DFT results

1. single gas-phase pair of neutral Zr and Re atoms, lowest state identified, atoms colliding head-on, vs. initial relative kinetic energy: scalar-relativistic r²SCAN (remark: not checked against measurements) distance of closest approach (at 300 eV) 0.938 Å, distance of closest approach (at 1000 eV) 0.706 Å, distance of closest approach (at 3000 eV) 0.520 Å
2. CH3C(O)CHC(CH2)O adsorbed on Mo(321): rev-vdW-DF2 (remark: this method missed its lab check) formation energy (against CH4(g), H2O(g) and H2(g)) 2.02 eV
3. gas-phase dissociative electron attachment e⁻ + BCl3(NCMe) → BCl2(NCMe)⁻ + Cl, NCMe: acetonitrile: r²SCAN-D4//ωB97X-D3(BJ) (remark: not checked against measurements) thermochemical threshold energy at 0 K 2.02 eV
4. Rh adatom at a close-packed Cu(100) step: transition-state theory on PBEsol with r²SCAN+rVV10's prefactor (remark: the same calculation in r2SCAN+rVV10 missed its lab check on barriers; the adatom is metastable, as it's lower once it enters or rearranges the surface; the prefactor is assumed, and may be tenfold off) rate per path of descending the step by exchange (25 °C) 7600 s⁻¹, rate per path of descending the step by exchange (100 °C) 430000 s⁻¹, rate per path of descending the step by exchange (250 °C) 4.3e+07 s⁻¹, rate per path of descending the step by exchange (400 °C) 5.4e+08 s⁻¹
5. gas-phase dissociation ZrCpH3 → ZrH3 + Cp: ωB97M-V//ωB97X-D3(BJ) (remark: not checked against measurements) bond dissociation energy at 0 K 4.68 eV
6. α-cristobalite SiO2(101) with 4.9 single silanols per nm², O atom (in C3H8AlO2; bonded to C and Al; accepting an H bond from O) of the adsorbed product of the step O-AlMe(OiPr)* + H2O → O-Al(OH)(OiPr)* + CH4 (earlier: AlMe2(OiPr) monomer binds at O-H and loses Me as CH4), coverage 0.61 per nm²: PBEsol ΔSCF on r²SCAN+rVV10 geometries (remark: not checked against measurements; the product may have lower forms) core-level O 1s binding-energy shift (relative to O bonded to C and Al in gaseous AlMe2(OiPr)) 0.05 eV
7. Nb (niobium) (space group Im-3m), suspended (110)-oriented film, 1.17 nm in thickness,, 5 monolayers: r2SCAN density of states at the Fermi level 1.28 states/(eV atom)
8. gaseous PH2(SiMe3): PBE0-D3(BJ) P-H distance (centre to ligand) 1.421 Å, P-Si distance (centre to ligand) 2.267 Å, intrinsic atomic orbital charge on the central P -0.18 e, Bader charge on the central P 0.39 e
9. free-standing (-101) slab of monoclinic (P21/c) HfO₂ with 8 cation layers, 1 HCl adsorbed on each surface per 35 Å² cell: PBEsol on r²SCAN+rVV10 geometries (remark: not checked against measurements; sensitive to the arrangement of H) magnitude of the difference between its faces' vacuum levels 0.01 eV
10. one Cs atom on a free-standing pristine ZrS₂ monolayer with the octahedral 1T structure: RPBE on r²SCAN+rVV10 geometries (remark: the same calculation in r2SCAN+rVV10 missed its lab check; may not be converged) energy relative to the free atom (at the transition state for passing through) 4.20 eV
11. otherwise H-covered Si(001)-2×1, reaction Ge2H6(g) → GeH3* + GeH3* (dissociative adsorption) at neighbouring atoms of two dimers in one row (bare Si and bare Si), 2.36 nm² cell: transition-state theory on RPBE//r²SCAN+rVV10 (remark: r2SCAN+rVV10 missed its lab check on barriers; a lower path may exist) log10 of the rate of crossing the barrier in s⁻¹ (from the gas at 1 Torr, per free site, 400 °C) -4.6, log10 of the rate of crossing the barrier in s⁻¹ (from the gas at 1 Torr, per free site, 600 °C) -3.2, log10 of the rate of crossing the barrier in s⁻¹ (from the gas at 1 Torr, per free site, 800 °C) -2.2, log10 of the rate of crossing the barrier in s⁻¹ (from the gas at 1 Torr, per free site, 1000 °C) -1.6
12. bare Ru(0001), C atom (bonded to 3 H and C; one of 2 alike) of intact adsorbed AlMe2(OiPr), coverage 0.99 per nm²: RPBE ΔSCF on r²SCAN+rVV10 geometries (remark: its lab check passed, but had no case like this; at best metastable, as a reacted form is lower) core-level C 1s binding energy (from the Fermi level, calibrated to one measured line) 284.78 eV
13. Al(CH₃)₂ClI* → Al(CH₃)₂I* + Cl* on Al/Sc-terminated Al₃Sc(111): RPBE//rev-vdW-DF2 (remark: this method puts whole depositions too far uphill) reaction energy (each species adsorbed separately) -0.09 eV
14. Ni (nickel) (space group Fm-3m), under [110] uniaxial tensile stress: r2SCAN (remark: not checked against measurements) engineering tensile strain at the peak stress 8.5 %
15. amorphous In-Ga-Zn-O (In:Ga:Zn = 1:4:1), O atom (bonded to 2 In and 2 Ga; 3.58 Å from the defect) at an O vacancy holding two H (charge +2; as one H on metal and a hydroxyl; the missing O was bonded to 1 In and 2 Ga; nearest metals Ga at 1.6 Å, Ga at 2.0 Å, In at 2.6 Å, Ga at 3.2 Å and Ga at 3.3 Å): HSE06 on r²SCAN geometries (remark: such values missed their lab check; a learned potential made the glass) quadrupole coupling C_Q of ¹⁷O 1.69 MHz
16. amorphous In-Ga-Zn-O (In:Ga:Zn = 2:1:1), O atom (bonded to 2 In and 2 Zn; 3.74 Å from the defect) at an O vacancy (charge 0; the missing O was bonded to 3 In; nearest metals In at 1.7 Å, In at 1.9 Å, In at 2.3 Å, In at 3.1 Å and Ga at 3.3 Å): LAK on r²SCAN geometries (remark: such values missed their lab check; a learned potential made the glass) quadrupole coupling C_Q of ¹⁷O 0.88 MHz
17. the sublimation Zn2(S2CNEt2)4(s) → Zn2(S2CNEt2)4(g), molecular crystal, space group P21/c, 2 formula units per primitive cell: r²SCAN+rVV10//rev-vdW-DF2 (remark: the same calculation in rev-vdW-DF2 missed its lab check on differences between like compounds) static sublimation energy (no vibrations) 259.1 kJ/mol, sublimation enthalpy at 298 K 254.9 kJ/mol
18. CNH₂(ads) on RuAl(100) with Al termination: optB88-vdW//rev-vdW-DF2 (remark: the same calculation in rev-vdW-DF2 missed its lab check) formation energy (against CH4(g), NH3(g) and H2(g)) 2.17 eV
19. amorphous In-Ga-Zn-O (In:Ga:Zn = 2:1:2), O atom (bonded to 1 In, 2 Ga and 1 Zn; 3.73 Å from the defect) at interstitial H (charge +1; as a hydroxyl; nearest metals Ga at 2.3 Å, Zn at 2.4 Å, Ga at 2.5 Å, Ga at 2.9 Å and In at 3.3 Å): LAK on r²SCAN geometries (remark: such values missed their lab check; a learned potential made the glass; includes a lasting rearrangement of the glass) quadrupole coupling C_Q of ¹⁷O 3.03 MHz
20. bare W(110), acetic acid adsorbed, 1.13 nm² cell: RPBE//r²SCAN+rVV10 (remark: not checked against measurements; the adsorbed molecule has a nearly broken bond) molecular adsorption energy (negative if bound) -0.62 eV
21. bare TiN(100), MoCl5 adsorbed, 1.16 nm² cell, gas at 10 Pa: transition-state theory on r²SCAN+rVV10 (remark: not checked against measurements) log10 of the equilibrium fractional coverage by the intact molecule, ignoring reactions (250 °C) 0.0
22. clean Ir(111), surface Ir atom (bonded to 9 Ir, and to O of the adsorbate; level with the adsorbate-free surface's top heavy atom) beside intact adsorbed MoOCl4, surface concentration Γ = 0.98 nm⁻²: PBEsol ΔSCF on r²SCAN+rVV10 geometries (remark: its lab check passed, but had no case like this; partly dissociated, with a bond stretched by over 18%; at best metastable, as a reacted form is lower) core-level Ir 4f7/2 binding energy (from the Fermi level, calibrated to one measured line) 60.76 eV, core-level Ir 4f7/2 binding-energy shift (relative to the substrate's own line) -0.05 eV
23. amorphous phase of InGaZnO₄ (270 K/ps quench), O atom (bonded to 2 Ga and 1 Zn; 3.40 Å from the defect) at interstitial H (charge -1; as H on metal; nearest metals Ga at 1.6 Å, Zn at 2.5 Å, Zn at 2.8 Å, Ga at 3.1 Å and Ga at 3.2 Å): r2SCAN (remark: not checked against measurements; a learned potential made the glass; usually not the lowest form at this charge; without the cell's charged background, about 0.2 eV higher per unit of positive charge; with the core hole its sign may differ) initial-state O 1s binding-energy shift (relative to its element's mean in the defect-free film) 0.45 eV, initial-state O 1s binding-energy shift (relative to the same atom without the defect) 0.01 eV
24. gas-phase reaction TaCl(NH2)4 → TaCl(NH2)3 + NH2: PBE0-D3(BJ) Ta-N distance to the leaving ligand in the reactant 1.985 Å, total Wiberg-Mayer bond order to the leaving ligand 1.03, relaxed force constant of the bond that breaks 341 N/m, Bader charge on the leaving ligand in the reactant -0.54 e, electronic dissociation energy to unrelaxed fragments 441 kJ/mol
25. amorphous Al2O3 with 7.2 OH per nm², reaction MoOF4 → MoOF3* + F* at a full inhibitor layer of bis(dimethylamino)dimethylsilane (bound by SiMe2(NMe2)2 + H* → SiC4H12N* + C2H7N; 1.8 per nm²), 1.11 nm² cell: optB88-vdW//r²SCAN+rVV10 (remark: not checked against measurements; one patch of a glass that a learned potential made; the slab has a lower form; the top may be a constrained point on the way into the layer) transition-state energy (relative to the separated reactants) -0.35 eV, shift of the transition-state energy by the inhibitor (inhibited less uninhibited surface, each at its best site) 0.19 eV
26. elementary step CH₂CH* → CH₂C* + H* on the Al-terminated (110) surface of γ-TiAl: RPBE//rev-vdW-DF2 (remark: not checked against measurements) reaction energy (each species adsorbed separately) -0.35 eV
27. initially unpassivated AlN(10-10) with hydrogen adsorbed to an areal density of 13.0 atoms/nm², reaction 1/2 H2(g) → H(surface), cell area 0.93 nm²: HSE06//r²SCAN+rVV10 (remark: not checked against measurements) mean reaction energy (from zero up to this coverage) -0.84 eV, mean reaction energy (from 8.6 per nm² up to this coverage) -0.75 eV
28. diamond (carbon), Sn substitutional, charge 0, atom: C with 3 C at 1.50 Å and 1 Sn at 1.88 Å, 1.9 Å from the defect: HSE06 ΔSCF on r²SCAN geometries (remark: such values missed their lab check) core-level C 1s binding-energy shift (relative to the perfect crystal) -1.54 eV
29. Σ7 (0001) twist grain boundary in hcp Zr: r²SCAN + Landauer transport (remark: this method missed its lab check; may include another fault beside the boundary) specific resistance 2.28 fΩ m², mean electron reflection probability 57.8 %, Landauer conductance per area 0.2533 ×10¹⁵ S/m²
30. Si-terminated TiSi(210) (unit cell with b < c < a) with an adsorbed layer of NH, A = 0.97 nm²: rev-vdW-DF2 work function (1.0 per nm²) 4.30 eV, mean Bader charge per adsorbate (1.0 per nm²) -1.32 e, work function (4.1 per nm²) 3.48 eV, mean Bader charge per adsorbate (4.1 per nm²) -1.33 e, work function (6.2 per nm²) 3.10 eV, mean Bader charge per adsorbate (6.2 per nm²) -1.35 e
31. zinc-blende gallium arsenide (space group F-43m), Sb on the As site, charge state q = 0: PBEsol (partly with r²SCAN force constants) + T-matrix and Boltzmann transport (remark: the same calculation in r2SCAN missed its lab check) lattice thermal conductivity at 300 K (1e17 defects/cm³) 35.9 W/(m K), lattice thermal conductivity at 300 K (1e18 defects/cm³) 35.8 W/(m K), lattice thermal conductivity at 300 K (1e19 defects/cm³) 34.8 W/(m K), lattice thermal conductivity at 300 K (1e20 defects/cm³) 29.1 W/(m K), lattice thermal conductivity at 300 K (1e21 defects/cm³) 17.2 W/(m K)
32. gas-phase dissociation GeMeF⁺ → GeF + CH3⁺: ωB97M-V//ωB97X-D3(BJ) (remark: not checked against measurements) dissociation energy at 0 K 3.50 eV